First-principles data

Crystal	System	Theory	Remark	⁶⁷Zn C_Q [MHz]
a-InGaZnO4 cooled at a rate of 270 × 10¹² K/s	Zn atom (bonded to 4 O; 3.09 Å from the defect) at interstitial H (charge -1; as H on metal; nearest metals Ga at 1.7 Å, In at 2.3 Å, Ga at 2.5 Å, Ga at 2.6 Å and Zn at 3.1 Å)	HSE06 on r2SCAN geometries	such values missed their lab check; a learned potential made the glass; usually not the lowest form at this charge	29.6